Cs₃OI in Pm3̄m, no. 221 by r2SCAN (remark: without LO-TO splitting) -> highest phonon wavenumber at q = 0 (without LO–TO splitting) 69 cm^-1